First-principles data

initially bare monoclinic WO3(001), after replacing 5.5 O per nm² by 2 F each, 1.08 nm² cell | r2SCAN+rVV10 (remark: a rebuilt layer, which a real surface needn't reach; from a provisional projection) | average ICOHP of the F-W bonds for added F coordinated to 1 W -6.66 eV | avg. F-W bond order from ICOBI, added F on 1 W 0.77